DFT results

According to a mean-field microkinetic model on rev-vdW-DF2 (worse than guessing on published processes), thermal ALD of Ir on Ir(111) from Ir(acac)3, then CH3OH (doses: 10 Pa for 2 s then 100 Pa for 10 s, with 5 s purges, acac: acetylacetonate) (remark: this model missed its lab check; the model has no sink for the precursor's carbon, so any that stays limits growth; no growth of Ir, with solid C favoured; that may be false, as this functional puts deposition too far uphill) has a net Ir atom uptake per ALD cycle at 100 °C of 0.00 atoms/nm², a net Ir atom uptake per ALD cycle at 200 °C of 0.00 atoms/nm², a net Ir atom uptake per ALD cycle at 300 °C of 0.00 atoms/nm² and a net Ir atom uptake per ALD cycle at 400 °C of 0.00 atoms/nm². According to a mean-field microkinetic model on RPBE//rev-vdW-DF2 (worse than guessing on published processes), thermal ALD of IrSi on Si-terminated IrSi(011) (axes b < a < c) from Ir(acac)(CO)2, then SiHCl3, then H2 (doses: 10 Pa for 2 s then 100 Pa for 10 s then 100 Pa for 10 s, with 5 s purges, acac: acetylacetonate) (remark: this model missed its lab check; growth from the precursor alone may be false; the precursor already loosens a ligand as it lands; the model has no sink for the precursor's carbon, so any that stays limits growth; saturation is unsure, as dense layers rebuild the surface; no growth of IrSi, with solid SiO2 favoured; that may be false, as this functional puts deposition too far uphill; not yet steady) has a net Ir atom uptake per ALD cycle at 100 °C of 0.00 atoms/nm², a net Si atom uptake per ALD cycle at 100 °C of 0.00 atoms/nm², a net Ir atom uptake per ALD cycle at 200 °C of 0.00 atoms/nm² and a net Si atom uptake per ALD cycle at 200 °C of 0.00 atoms/nm².